Relaxed structures from a DFT study of C on Si's site at the Si core of the Frank partial of vacancy type in SiC (P63mc)

They can include metastable forms and reference structures, such as a clean host or a free molecule. Learned potentials proposed many of the starting structures, and made any amorphous part.

The defect in the dipole's cell (C361Si359), relaxed in r2SCAN:
720
Lattice="15.9459 -19.0004 0.0069 16.0182 19.0004 0.1043 0 0 12.3107" pbc="T T T"
Si 21.271 -10.873 0.049
C 15.94 -9.072 0.032
C 21.266 -8.977 0.062
Si 19.486 -8.429 0.055
Si 24.775 -8.012 0.105
C 14.202 -6.487 0.051
C 19.519 -6.542 0.09
Si 15.99 -5.929 0.07
Si 21.288 -5.855 0.092
Si 26.483 -5.264 0.094
C 16.034 -4.058 0.106
C 21.255 -3.998 0.095
C 10.711 -3.707 0.068
Si 17.798 -3.437 0.112
Si 23.003 -3.366 0.074
Si 12.551 -3.335 0.105
C 8.989 2.865 0.12
Si 21.251 3.986 0.148
C 10.687 5.606 0.116
Si 7.117 5.747 0.065
C 21.277 5.848 0.107
C 16.009 5.931 0.125
Si 12.453 6.381 0.12
Si 17.77 6.571 0.117
C 7.128 7.654 0.064
C 12.459 8.263 0.097
C 17.766 8.464 0.091
Si 10.649 8.695 0.087
Si 15.988 9.08 0.091
C 10.644 10.585 0.066
C 24.688 -6.122 0.247
C 17.874 -1.564 0.151
C 12.693 -1.51 0.188
Si 10.981 -0.869 0.237
Si 16.134 -0.935 0.163
Si 21.361 -0.929 0.155
C 16.128 0.931 0.196
Si 19.544 1.546 0.225
Si 14.391 1.552 0.21
C 14.294 3.412 0.165
C 19.495 3.417 0.158
Si 10.734 3.747 0.155
Si 16.033 4.057 0.155
C 11.044 0.919 0.296
C 21.282 0.904 0.306
Si 9.223 1.025 0.399
Si 6.354 0.232 1.222
C 4.491 -0.356 1.343
C 25.261 0.422 1.347
C 7.998 -3.316 1.405
C 2.625 -2.901 1.442
Si 4.455 -2.305 1.416
Si 0.787 0.325 1.423
C 16.781 -16.751 1.467
C 18.618 -14.197 1.519
C 13.232 -14.039 1.499
Si 15.031 -13.488 1.512
Si 20.407 -13.514 1.547
C 15.042 -11.569 1.542
C 9.73 -11.1 1.517
Si 13.286 -10.822 1.535
C 7.945 -8.386 1.5
Si 11.516 -8.147 1.538
C 6.164 -5.673 1.475
Si 7.97 -5.223 1.461
Si 24.225 -1.148 1.539
C 30.891 -0.305 1.535
Si 27.187 0.523 1.478
C 6.348 2.287 1.479
Si 2.664 2.88 1.468
C 20.404 -11.582 1.574
Si 18.61 -10.993 1.561
C 18.604 -9.094 1.581
C 13.268 -8.93 1.554
C 23.928 -8.771 1.601
Si 16.836 -8.455 1.577
Si 22.16 -8.262 1.596
C 16.856 -6.566 1.604
C 22.308 -6.351 1.61
C 11.523 -6.264 1.556
Si 18.624 -5.934 1.614
Si 13.344 -5.831 1.592
C 23.876 -5.675 1.6
C 18.649 -4.062 1.644
C 23.851 -4.097 1.599
C 13.4 -3.982 1.639
Si 20.399 -3.407 1.643
Si 9.818 -3.01 1.61
Si 25.466 -3.048 1.591
C 29.108 -2.932 1.565
C 27.363 2.515 1.561
Si 29.186 3.024 1.573
Si 8.038 3.309 1.632
Si 23.878 3.794 1.578
C 8.029 5.22 1.618
C 23.933 5.642 1.588
Si 25.753 6.001 1.6
Si 9.778 6.099 1.647
Si 20.415 6.507 1.644
C 9.796 7.983 1.628
Si 7.981 8.365 1.605
C 15.118 8.425 1.635
C 20.416 8.39 1.621
Si 23.994 8.723 1.608
Si 13.323 8.946 1.631
Si 18.653 9.077 1.625
C 13.313 10.845 1.608
C 18.639 10.977 1.606
Si 11.506 11.31 1.602
Si 22.201 11.416 1.602
Si 16.854 11.634 1.603
C 11.503 13.219 1.589
C 16.837 13.557 1.582
Si 13.215 14.091 1.58
Si 18.635 14.174 1.575
Si 14.969 16.756 1.553
Si 15.185 -3.417 1.651
C 15.279 -1.553 1.699
C 20.487 -1.548 1.685
Si 13.551 -0.914 1.725
Si 18.731 -0.939 1.695
Si 16.962 1.562 1.734
C 11.68 3.323 1.706
C 16.897 3.439 1.697
C 22.094 3.352 1.692
Si 13.41 3.993 1.698
Si 18.644 4.053 1.692
C 13.369 5.846 1.664
C 18.641 5.93 1.659
Si 15.123 6.539 1.659
C 9.95 -1.179 1.805
C 13.569 0.928 1.758
C 18.7 0.926 1.754
Si 11.829 1.508 1.809
Si 22.172 1.506 1.883
C 8.764 -0.068 2.047
C 7.282 -0.558 2.61
Si 24.481 1.26 2.826
Si 7.18 -2.509 2.899
Si 3.564 0.307 2.916
C 14.039 -16.692 3.003
Si 15.872 -16.097 3.012
C 15.913 -14.171 3.046
Si 12.381 -13.298 3.043
Si 8.847 -7.848 3.04
C 24.689 -6.122 2.952
C 8.834 -5.949 3.018
Si 5.311 -4.947 3.007
C 5.344 -3.002 2.966
C 1.716 -0.324 2.952
C 28.059 -0.271 3.038
C 3.585 2.239 2.998
Si 5.403 2.91 3.026
Si 17.713 -13.553 3.061
C 17.719 -11.634 3.092
C 12.383 -11.384 3.07
Si 15.944 -10.968 3.086
Si 21.27 -10.873 3.116
Si 10.637 -10.569 3.06
C 15.94 -9.072 3.108
C 21.266 -8.976 3.119
C 10.601 -8.677 3.07
Si 14.182 -8.365 3.1
Si 19.486 -8.429 3.12
Si 24.775 -8.012 3.099
C 14.202 -6.487 3.128
C 19.52 -6.542 3.132
Si 15.99 -5.929 3.145
Si 21.289 -5.855 3.135
Si 10.663 -5.571 3.095
Si 26.483 -5.264 3.097
C 10.711 -3.707 3.145
Si 23.004 -3.368 3.121
C 26.49 -3.337 3.122
Si 28.152 -2.333 3.095
C 23.156 -1.466 3.097
Si 29.959 0.356 3.071
C 24.699 3.082 3.092
Si 26.543 3.321 3.11
C 5.383 4.873 3.079
C 26.601 5.245 3.135
Si 7.117 5.748 3.145
Si 23.075 6.327 3.139
C 7.127 7.654 3.142
C 23.076 8.203 3.145
C 10.644 10.585 3.142
C 21.302 10.847 3.143
C 15.97 10.983 3.146
Si 14.169 11.555 3.142
Si 19.536 11.587 3.141
C 14.142 13.495 3.122
C 19.525 13.508 3.119
Si 15.924 14.189 3.118
C 15.899 16.118 3.095
Si 17.724 16.751 3.083
C 16.034 -4.058 3.183
C 21.255 -3.998 3.174
Si 17.798 -3.437 3.189
Si 12.551 -3.335 3.182
C 17.874 -1.564 3.23
Si 16.134 -0.935 3.241
Si 21.363 -0.93 3.227
C 8.989 2.865 3.198
C 14.294 3.412 3.241
C 19.496 3.417 3.236
Si 10.734 3.747 3.233
Si 21.251 3.987 3.225
Si 16.033 4.057 3.232
C 10.687 5.606 3.195
C 21.276 5.848 3.184
C 16.009 5.931 3.202
Si 12.453 6.381 3.197
Si 17.77 6.571 3.193
C 12.459 8.263 3.175
C 17.766 8.464 3.168
Si 10.649 8.695 3.164
Si 21.32 8.956 3.156
Si 15.988 9.08 3.168
C 12.692 -1.51 3.266
Si 10.981 -0.869 3.315
C 16.127 0.931 3.273
Si 19.546 1.545 3.302
Si 14.391 1.552 3.287
C 11.044 0.919 3.373
C 21.286 0.903 3.384
Si 9.223 1.025 3.477
Si 6.354 0.233 4.3
C 4.491 -0.356 4.421
C 25.251 0.449 4.421
C 16.781 -16.752 4.545
Si 7.97 -5.223 4.539
C 7.998 -3.316 4.483
C 2.624 -2.901 4.52
Si 4.454 -2.305 4.494
Si 0.786 0.325 4.501
Si 2.664 2.88 4.545
C 18.618 -14.197 4.596
C 13.232 -14.038 4.577
Si 15.031 -13.487 4.589
Si 20.407 -13.513 4.623
C 15.043 -11.568 4.619
C 20.405 -11.58 4.647
C 9.73 -11.099 4.595
Si 18.611 -10.992 4.637
Si 13.287 -10.821 4.613
C 13.268 -8.929 4.632
C 7.945 -8.386 4.578
Si 11.516 -8.146 4.616
C 11.523 -6.264 4.634
C 6.164 -5.673 4.553
Si 23.855 -5.712 4.629
C 29.102 -2.933 4.64
Si 24.227 -1.122 4.61
C 30.889 -0.306 4.613
Si 27.182 0.527 4.554
C 6.348 2.287 4.556
C 27.363 2.518 4.639
C 11.458 13.212 4.646
Si 13.197 14.088 4.647
Si 14.966 16.754 4.629
C 18.606 -9.091 4.654
C 23.927 -8.732 4.665
Si 16.837 -8.455 4.652
Si 22.12 -8.299 4.672
C 16.861 -6.566 4.676
C 22.117 -6.433 4.69
Si 18.632 -5.936 4.683
Si 13.344 -5.831 4.669
C 18.652 -4.064 4.719
C 13.401 -3.982 4.717
C 23.847 -3.898 4.676
Si 15.185 -3.417 4.728
Si 20.401 -3.406 4.721
Si 9.818 -3.01 4.688
Si 25.5 -2.985 4.666
Si 29.186 3.025 4.651
Si 8.038 3.309 4.71
Si 23.879 3.795 4.654
C 8.029 5.22 4.696
C 23.933 5.643 4.665
C 13.37 5.844 4.74
C 18.641 5.93 4.736
Si 25.754 6.002 4.678
Si 9.775 6.1 4.724
Si 15.124 6.538 4.736
Si 20.415 6.507 4.721
C 9.795 7.985 4.706
Si 7.983 8.384 4.678
C 15.119 8.425 4.711
C 20.416 8.39 4.699
Si 23.994 8.723 4.686
Si 13.324 8.945 4.709
Si 18.653 9.077 4.703
C 13.31 10.846 4.684
C 18.638 10.977 4.683
Si 11.498 11.301 4.676
Si 22.201 11.416 4.679
Si 16.854 11.634 4.681
C 16.836 13.556 4.66
Si 18.634 14.174 4.653
C 15.279 -1.553 4.777
C 20.492 -1.547 4.762
Si 13.552 -0.915 4.803
Si 18.734 -0.939 4.773
C 13.57 0.927 4.835
C 18.699 0.926 4.831
Si 16.961 1.562 4.811
C 11.68 3.322 4.784
C 16.897 3.439 4.774
C 22.094 3.355 4.769
Si 13.41 3.992 4.774
Si 18.643 4.054 4.769
C 9.95 -1.179 4.883
Si 11.829 1.507 4.887
Si 22.169 1.51 4.964
C 8.764 -0.068 5.125
C 7.282 -0.558 5.687
Si 24.476 1.27 5.908
C 5.344 -3.002 6.044
Si 7.179 -2.509 5.977
C 1.715 -0.324 6.03
Si 3.564 0.307 5.993
C 14.04 -16.691 6.081
Si 15.873 -16.096 6.09
C 15.914 -14.171 6.123
Si 17.714 -13.553 6.138
Si 12.382 -13.297 6.121
C 12.384 -11.383 6.148
Si 10.637 -10.568 6.137
C 10.602 -8.677 6.148
Si 8.847 -7.849 6.117
C 8.834 -5.949 6.096
Si 5.31 -4.947 6.085
C 28.056 -0.271 6.116
Si 29.958 0.356 6.149
C 3.585 2.239 6.076
Si 5.403 2.911 6.103
C 17.72 -11.633 6.169
Si 15.945 -10.967 6.163
Si 21.267 -10.881 6.198
C 15.941 -9.071 6.185
C 21.256 -8.993 6.206
Si 14.183 -8.365 6.178
Si 19.477 -8.432 6.203
Si 24.798 -8.042 6.21
C 14.204 -6.487 6.204
C 19.487 -6.545 6.227
C 24.796 -6.172 6.187
Si 15.992 -5.929 6.221
Si 21.24 -5.864 6.23
Si 10.664 -5.571 6.173
Si 26.511 -5.271 6.206
C 10.711 -3.707 6.223
Si 22.994 -3.324 6.213
C 26.492 -3.341 6.204
Si 28.154 -2.334 6.176
C 23.156 -1.427 6.185
C 24.699 3.089 6.171
Si 26.543 3.324 6.188
C 5.383 4.876 6.156
C 26.602 5.247 6.212
Si 7.118 5.751 6.221
Si 23.075 6.327 6.216
C 7.129 7.661 6.218
C 23.076 8.203 6.223
C 17.766 8.464 6.246
Si 10.658 8.682 6.242
Si 21.32 8.956 6.233
Si 15.988 9.079 6.246
C 10.661 10.562 6.22
C 21.302 10.847 6.221
C 15.968 10.983 6.223
Si 14.166 11.553 6.219
Si 19.535 11.587 6.219
C 14.13 13.495 6.195
C 19.524 13.507 6.197
Si 15.917 14.188 6.192
C 15.897 16.117 6.172
Si 17.723 16.751 6.16
C 16.035 -4.059 6.26
C 21.256 -4 6.251
Si 17.799 -3.439 6.266
Si 12.551 -3.336 6.26
C 17.875 -1.566 6.307
C 12.693 -1.51 6.344
Si 16.135 -0.935 6.318
Si 21.36 -0.918 6.306
C 8.989 2.866 6.275
C 14.294 3.411 6.319
C 19.494 3.42 6.313
Si 10.734 3.747 6.31
Si 21.25 3.988 6.303
Si 16.033 4.057 6.309
C 10.688 5.606 6.271
C 21.276 5.849 6.262
C 16.01 5.931 6.279
Si 12.457 6.376 6.275
Si 17.77 6.571 6.271
C 12.466 8.254 6.252
Si 10.981 -0.87 6.393
C 16.128 0.93 6.35
Si 19.541 1.549 6.38
Si 14.391 1.551 6.364
C 11.044 0.919 6.451
C 21.277 0.912 6.462
Si 9.224 1.025 6.554
Si 6.354 0.233 7.377
C 4.49 -0.356 7.499
C 25.256 0.457 7.5
C 16.781 -16.752 7.623
C 6.164 -5.673 7.631
Si 7.97 -5.223 7.617
C 7.998 -3.316 7.561
C 2.623 -2.901 7.598
Si 4.454 -2.305 7.571
Si 0.786 0.325 7.578
Si 27.184 0.53 7.633
C 6.348 2.288 7.634
Si 2.663 2.88 7.623
C 18.618 -14.198 7.674
C 13.233 -14.037 7.654
Si 15.032 -13.486 7.667
Si 20.407 -13.515 7.702
C 15.044 -11.567 7.697
C 20.404 -11.585 7.729
C 9.731 -11.099 7.673
Si 18.61 -10.993 7.717
Si 13.288 -10.821 7.691
C 18.602 -9.094 7.736
C 13.27 -8.929 7.71
Si 16.834 -8.455 7.732
C 7.944 -8.387 7.656
Si 11.517 -8.146 7.694
C 11.525 -6.264 7.712
Si 13.346 -5.831 7.747
Si 25.498 -2.981 7.747
C 29.104 -2.933 7.721
Si 24.229 -1.108 7.693
C 30.889 -0.306 7.69
C 27.365 2.52 7.716
Si 29.187 3.027 7.729
Si 23.879 3.797 7.733
C 23.933 5.644 7.744
C 11.483 13.212 7.744
C 16.83 13.556 7.737
Si 13.205 14.088 7.735
Si 18.631 14.174 7.73
Si 14.966 16.755 7.708
C 23.927 -8.744 7.756
Si 22.121 -8.305 7.751
C 16.85 -6.566 7.76
C 22.12 -6.438 7.766
Si 18.615 -5.936 7.77
Si 23.865 -5.717 7.756
C 18.65 -4.064 7.799
C 13.402 -3.982 7.794
C 23.848 -3.898 7.753
Si 15.187 -3.418 7.806
Si 20.399 -3.405 7.798
Si 9.818 -3.01 7.765
C 20.492 -1.545 7.84
Si 8.037 3.31 7.787
C 22.094 3.356 7.847
Si 18.642 4.055 7.848
C 8.028 5.221 7.773
C 13.371 5.842 7.819
C 18.641 5.931 7.814
Si 25.754 6.003 7.756
Si 9.776 6.098 7.802
Si 15.125 6.537 7.814
Si 20.415 6.507 7.799
C 9.797 7.982 7.784
Si 7.983 8.378 7.761
C 15.121 8.423 7.79
C 20.416 8.39 7.777
Si 23.994 8.723 7.763
Si 13.327 8.942 7.787
Si 18.653 9.077 7.781
C 13.314 10.842 7.763
C 18.637 10.977 7.761
Si 11.505 11.296 7.757
Si 22.201 11.416 7.757
Si 16.851 11.634 7.759
C 15.28 -1.554 7.855
Si 13.552 -0.915 7.881
Si 18.733 -0.939 7.85
C 13.57 0.927 7.913
C 18.697 0.926 7.909
Si 16.96 1.562 7.889
C 11.68 3.322 7.861
C 16.896 3.439 7.852
Si 13.411 3.991 7.853
C 9.95 -1.179 7.961
Si 11.83 1.507 7.964
Si 22.168 1.511 8.039
C 8.764 -0.068 8.202
C 7.282 -0.558 8.765
Si 24.478 1.269 8.988
C 5.344 -3.002 9.121
Si 7.179 -2.509 9.054
C 1.715 -0.324 9.107
Si 3.564 0.307 9.071
C 14.04 -16.691 9.158
Si 15.873 -16.096 9.167
C 15.914 -14.171 9.201
Si 17.714 -13.553 9.217
Si 12.382 -13.297 9.198
C 17.72 -11.633 9.249
C 12.384 -11.383 9.225
Si 15.945 -10.967 9.243
Si 10.637 -10.569 9.215
C 10.602 -8.677 9.226
Si 8.847 -7.849 9.195
C 8.834 -5.949 9.173
Si 5.31 -4.947 9.161
C 28.057 -0.271 9.194
Si 29.958 0.356 9.226
C 3.585 2.239 9.153
Si 5.403 2.911 9.182
C 5.383 4.876 9.235
Si 17.723 16.751 9.238
Si 21.267 -10.881 9.278
C 15.941 -9.071 9.265
C 21.256 -8.993 9.286
Si 14.183 -8.365 9.257
Si 19.478 -8.432 9.283
Si 24.798 -8.042 9.304
C 14.204 -6.487 9.285
C 19.487 -6.545 9.306
C 24.796 -6.172 9.323
Si 15.992 -5.929 9.305
Si 21.24 -5.864 9.308
Si 10.664 -5.571 9.25
Si 26.511 -5.271 9.296
C 16.035 -4.059 9.34
C 21.256 -4 9.328
C 10.711 -3.707 9.301
Si 17.799 -3.439 9.346
Si 12.551 -3.336 9.338
Si 22.994 -3.324 9.293
C 26.491 -3.341 9.284
Si 28.154 -2.334 9.256
C 23.156 -1.427 9.267
C 24.699 3.088 9.251
Si 26.544 3.323 9.266
C 26.601 5.246 9.29
Si 7.118 5.751 9.3
C 21.276 5.849 9.34
Si 23.075 6.327 9.295
Si 17.77 6.571 9.35
C 7.129 7.661 9.3
C 23.076 8.202 9.301
C 12.467 8.254 9.33
C 17.766 8.464 9.324
Si 10.658 8.682 9.32
Si 21.32 8.956 9.311
Si 15.988 9.079 9.324
C 10.661 10.561 9.299
C 21.302 10.847 9.298
C 15.968 10.983 9.303
Si 14.166 11.553 9.299
Si 19.535 11.587 9.296
C 14.13 13.495 9.282
C 19.524 13.507 9.273
Si 15.917 14.188 9.275
C 15.897 16.117 9.25
C 17.875 -1.566 9.385
C 12.693 -1.51 9.421
Si 16.135 -0.935 9.396
Si 21.36 -0.918 9.385
C 16.127 0.93 9.428
Si 14.391 1.551 9.443
C 8.989 2.865 9.352
C 14.294 3.411 9.398
C 19.494 3.42 9.391
Si 10.734 3.747 9.388
Si 21.25 3.987 9.381
Si 16.033 4.057 9.388
C 10.688 5.606 9.35
C 16.01 5.931 9.358
Si 12.457 6.376 9.353
Si 10.981 -0.87 9.47
C 11.044 0.919 9.529
C 21.277 0.912 9.538
Si 19.541 1.549 9.457
Si 9.224 1.025 9.632
Si 6.354 0.233 10.455
C 7.998 -3.316 10.638
Si 4.454 -2.305 10.649
C 4.491 -0.356 10.576
C 25.257 0.449 10.579
C 16.781 -16.752 10.7
C 13.233 -14.037 10.732
Si 15.031 -13.487 10.745
C 7.945 -8.386 10.733
C 6.164 -5.673 10.708
Si 7.97 -5.223 10.694
C 2.624 -2.901 10.675
Si 0.787 0.325 10.656
Si 27.185 0.528 10.711
C 6.348 2.287 10.712
Si 2.664 2.88 10.701
C 18.618 -14.197 10.752
Si 20.407 -13.513 10.782
C 15.043 -11.568 10.775
C 20.405 -11.58 10.81
C 9.73 -11.1 10.75
Si 18.611 -10.992 10.796
Si 13.287 -10.822 10.769
C 18.606 -9.091 10.818
C 13.268 -8.929 10.788
C 23.927 -8.732 10.847
Si 16.837 -8.455 10.813
Si 22.12 -8.299 10.83
Si 11.516 -8.146 10.771
C 16.861 -6.566 10.843
C 22.117 -6.433 10.842
C 11.523 -6.264 10.79
Si 13.344 -5.831 10.825
C 23.847 -3.897 10.831
Si 9.818 -3.01 10.843
Si 25.499 -2.984 10.828
C 29.102 -2.933 10.801
Si 24.226 -1.119 10.777
C 30.89 -0.306 10.768
C 27.364 2.518 10.794
Si 29.186 3.026 10.807
Si 23.879 3.793 10.812
C 23.933 5.641 10.823
Si 25.754 6.002 10.834
Si 7.983 8.384 10.844
Si 23.994 8.723 10.841
C 13.31 10.845 10.842
C 18.638 10.977 10.839
Si 11.499 11.301 10.838
Si 22.201 11.416 10.834
Si 16.854 11.634 10.836
C 11.458 13.212 10.842
C 16.836 13.556 10.814
Si 13.197 14.088 10.823
Si 18.634 14.174 10.808
Si 14.966 16.754 10.787
Si 18.632 -5.936 10.857
Si 23.855 -5.712 10.883
C 18.652 -4.064 10.879
C 13.401 -3.982 10.872
Si 15.185 -3.417 10.884
Si 20.401 -3.405 10.876
C 15.279 -1.553 10.932
C 20.492 -1.546 10.918
Si 18.734 -0.939 10.928
Si 8.038 3.309 10.865
C 11.68 3.322 10.939
C 16.897 3.439 10.93
C 22.094 3.353 10.925
Si 13.41 3.992 10.932
Si 18.643 4.054 10.926
C 8.029 5.22 10.851
C 13.37 5.844 10.898
C 18.641 5.93 10.892
Si 9.775 6.1 10.88
Si 15.124 6.538 10.892
Si 20.415 6.507 10.877
C 9.795 7.985 10.862
C 15.119 8.425 10.868
C 20.416 8.39 10.855
Si 13.324 8.945 10.864
Si 18.653 9.077 10.859
C 9.95 -1.179 11.038
Si 13.552 -0.915 10.958
C 13.57 0.928 10.991
C 18.698 0.926 10.986
Si 11.829 1.507 11.042
Si 16.961 1.562 10.967
Si 22.168 1.506 11.116
C 8.764 -0.068 11.28
C 7.282 -0.558 11.843
Si 7.18 -2.509 12.132
Si 3.564 0.307 12.149
Si 24.481 1.257 12.067
C 14.04 -16.691 12.236
Si 15.873 -16.096 12.245
Si 5.311 -4.947 12.239
C 5.344 -3.002 12.199
C 1.716 -0.324 12.185
C 3.585 2.239 12.231
C 15.913 -14.171 12.279
Si 17.713 -13.553 12.294
Si 12.381 -13.298 12.276
C 17.719 -11.634 12.326
C 12.383 -11.384 12.303
Si 15.944 -10.968 12.32
Si 10.637 -10.569 12.293
C 10.601 -8.677 12.303
Si 14.182 -8.365 12.334
Si 8.847 -7.848 12.273
C 8.834 -5.949 12.251
Si 10.663 -5.571 12.328
Si 28.152 -2.333 12.336
C 28.06 -0.271 12.272
Si 29.959 0.356 12.304
Si 5.403 2.91 12.259
C 24.698 3.079 12.331
Si 26.543 3.32 12.344
C 5.383 4.873 12.312
Si 15.924 14.189 12.349
C 15.9 16.118 12.328
Si 17.724 16.751 12.316
C 26.491 -3.338 12.365
C 23.152 -1.463 12.356
C 26.6 5.244 12.368
Si 23.075 6.327 12.372
C 23.076 8.202 12.378
Si 21.32 8.956 12.389
C 21.302 10.847 12.376
C 15.97 10.983 12.38
Si 14.169 11.555 12.376
Si 19.536 11.587 12.374
C 14.142 13.495 12.355
C 19.525 13.508 12.351
